Within DFT (LDA), perovskite-structured LaLuO3 ((001) film, -1% epitaxial strain, P21/m structure, pseudocubic cell with a ≤ b) (remark: the same calculation in PBEsol on the r2SCAN+rVV10 structure missed its lab check) is found to have an ε∞ along a of 4.74, an electronic dielectric constant ε∞ along b of 4.53 and an optical permittivity ε∞ along c of 4.76.
Ba-doped anatase TiO2 with 1 Ba substituting for Ti and 1 oxygen vacancy per 8 formula units (most stable of the configurations considered, cell and ions relaxed without stress, Cm (No. 8), a ≤ b along the ideal anatase axes) was studied in PBEsol on r2SCAN+rVV10 geometries (remark: this method missed its lab check; the anatase cell is probably only metastable; the anatase cell is partly reconstructed; functionals give different space groups), where its ε∞ along a equals 6.13, its electronic dielectric constant ε∞ along b equals 5.24 and its optical permittivity ε∞ along c equals 5.37.
Within PBEsol on r2SCAN+rVV10 geometries, perovskite-structured BaSnO3 ((001) film, -3% epitaxial strain, I4/mcm structure, pseudocubic cell with a ≤ b) (remark: this method missed its lab check) is found to have an ε∞ along a of 4.73, an electronic dielectric constant ε∞ along b of 4.73 and an optical permittivity ε∞ along c of 4.84.
anatase TiO2 with 4 Ti replaced by Ge in a supercell of 8 formula units (P2221, one SQS, σij = 0, ideal anatase frame with a ≤ b) was studied in PBEsol on r2SCAN+rVV10 geometries (remark: this method missed its lab check), where its ε∞ along a equals 5.32, its electronic dielectric constant ε∞ along b equals 5.32 and its optical permittivity ε∞ along c equals 5.22.
Within PBEsol on r2SCAN+rVV10 geometries, a periodic (110) heterostructure of rutile-structured TiO2 and HfO2 (1/1 cation-layer repeat, stress σ = 0, SG Pm, ideal rutile axes, a ≤ b) (remark: this method missed its lab check) is found to have an ε∞ along a of 5.42, an electronic dielectric constant ε∞ along b of 5.42 and an optical permittivity ε∞ along c of 6.33.
Within PBEsol on r2SCAN+rVV10 geometries, perovskite-structured SrTiO3 ((111) film at +3% biaxial strain, space group Cc, pseudocubic axes a ≤ b ≤ c) (remark: this method missed its lab check) is found to have an ε∞ along a of 5.68, an electronic dielectric constant ε∞ along b of 5.81 and an optical permittivity ε∞ along c of 5.83.
rocksalt MgO with 12 Mg replaced by Be in a supercell of 16 formula units (lowest-energy config. found, stress = 0, SG I4132, pseudocubic a ≤ b ≤ c) was studied in DFT (LDA) (remark: the same calculation in PBEsol on the r2SCAN+rVV10 structure missed its lab check; the rock-salt cell is probably only metastable; the structure is a saddle, not a minimum), where its ε∞ along a equals 3.54, its electronic dielectric constant ε∞ along b equals 3.54 and its optical permittivity ε∞ along c equals 3.54.
tin-alloyed rutile TiO2 containing 1 Sn in place of Ti per 8 formula units (fully strained epitaxial (110) film on SnO2, monoclinic Cm phase, ideal rutile axes, a ≤ b) was studied in DFT (LDA) (remark: the same calculation in PBEsol on the r2SCAN+rVV10 structure missed its lab check), where its ε∞ along a equals 6.44, its electronic dielectric constant ε∞ along b equals 6.44 and its optical permittivity ε∞ along c equals 7.10.
anatase TiO2 co-doped with 2 Ga and 1 Mo on Ti sites per 16 formula units (space group P-4m2, lowest-energy configuration sampled, fully relaxed at zero pressure, a ≤ b in the parent anatase frame) was studied in DFT (LDA) (remark: the same calculation in PBEsol on the r2SCAN+rVV10 structure missed its lab check), where its ε∞ along a equals 6.56, its electronic dielectric constant ε∞ along b equals 6.56 and its optical permittivity ε∞ along c equals 6.06.
BaTiO3 perovskite containing 1 barium vacancy and 1 oxygen vacancy per 8 formula units (most stable configuration found, fully relaxed, monoclinic Cm, pseudocubic a ≤ b ≤ c) was studied in PBEsol on r2SCAN+rVV10 geometries (remark: this method missed its lab check), where its ε∞ along a equals 5.94, its electronic dielectric constant ε∞ along b equals 5.94 and its optical permittivity ε∞ along c equals 5.26.
rutile TiO2 with 3 Zr for Ti in 8 formula units (one quasi-random cell, stress-free, space group Cm, the ideal rutile cell's axes a ≤ b) was studied in DFT (LDA) (remark: the same calculation in PBEsol on the r2SCAN+rVV10 structure missed its lab check), where its ε∞ along a equals 6.26, its electronic dielectric constant ε∞ along b equals 6.25 and its optical permittivity ε∞ along c equals 7.31.
TiO2 (rutile) ((100) film strained 25% of the way to the lattice of IrO2, space group P42/mnm, the ideal rutile cell's axes) was studied in DFT (LDA) (remark: the same calculation in PBEsol on the r2SCAN+rVV10 structure missed its lab check), where its ε∞ along a equals 7.60, its electronic dielectric constant ε∞ along b equals 7.61 and its optical permittivity ε∞ along c equals 8.91.
Within PBEsol on r2SCAN+rVV10 geometries, perovskite CaZrO3 ((001) film at -3% biaxial strain, space group P21/m, pseudocubic axes a ≤ b) (remark: this method missed its lab check) is found to have an ε∞ along a of 4.73, an electronic dielectric constant ε∞ along b of 4.62 and an optical permittivity ε∞ along c of 4.76.
Ruddlesden-Popper Ba2HfO4 ((001) film at -2% biaxial strain, space group I4/mmm, the ideal Ruddlesden-Popper cell's axes a ≤ b) was studied in DFT (LDA) (remark: the same calculation in PBEsol on the r2SCAN+rVV10 structure missed its lab check), where its ε∞ along a equals 4.47, its electronic dielectric constant ε∞ along b equals 4.47 and its optical permittivity ε∞ along c equals 4.54.
Within DFT (LDA), perovskite SrTiO3 with 1 Sc_Ti and 1 Ta_Ti substitutions in 4 formula units (lowest-energy config. found, stress = 0, SG P1, pseudocubic a ≤ b ≤ c) (remark: the same calculation in PBEsol on the r2SCAN+rVV10 structure missed its lab check) is found to have an ε∞ along a of 5.44, an electronic dielectric constant ε∞ along b of 5.46 and an optical permittivity ε∞ along c of 5.47.
Within DFT-PBEsol, Al-doped rutile TiO2 with 2 Al replacing Ti and 1 O vacancy per 16 formula units (lowest-energy configuration found, (110) film epitaxially strained to MoO2, space group P1, axes of the ideal rutile cell with a ≤ b) (remark: the same calculation in PBEsol on the r2SCAN+rVV10 structure missed its lab check; the rutile cell can't hold a distortion that may lower it; for one orientation of the dopants) is found to have an ε∞ along a of 5.73, an electronic dielectric constant ε∞ along b of 5.72 and an optical permittivity ε∞ along c of 7.30.